IrPt5Cu4Te11I4 in C2/m, #12 by r2SCAN+rVV10 => magnetic moment 0.00 μB per atom
Ca4MgSe5 in I4/m by r²SCAN => magnetic moment 0.00 μB per atom
Hf2N2Po in C2/c by HSEsol => magnetic moment 0.00 μB per atom
Zr2ScN in P-3m1, #164 by r²SCAN => magnetic moment 0.00 μB per atom
HfPb2O4 in I4/mmm, #139 by r²SCAN => magnetic moment 0.00 μB per atom
LaF3 in P6_3/mmc, #194 by r²SCAN => magnetic moment 0.00 μB per atom
Pd3Se6S2 in R-3, #148 by r²SCAN => magnetic moment 0.00 μB per atom
ZnNdSbO in P4/nmm, #129 by HSEsol (remark: 4f moments left out) => magnetic moment 0.00 μB per atom
Mo2Bi6O15 in C2, #5 by r2SCAN+D4 => magnetic moment 0.00 μB per atom
Zn3BeSr2P4 in P-3m1, #164 by r²SCAN => magnetic moment 0.00 μB per atom
LaNaSe2 in R-3m, #166 by r2SCAN+rVV10 => magnetic moment 0.00 μB per atom
N2H8MgRuF6 in I4/m, #87 by HSE06 => magnetic moment 0.00 μB per atom
TaFe2Ge in Fm-3m, #225 by r²SCAN => magnetic moment 0.00 μB per atom
Zr3ScC2 in P-3m1, #164 by r²SCAN => magnetic moment 0.00 μB per atom
LaTlS2 in R-3m, #166 by r2SCAN+rVV10 => magnetic moment 0.00 μB per atom
In15Y15CaSiO48 in P1, #1 by r²SCAN => magnetic moment 0.00 μB per atom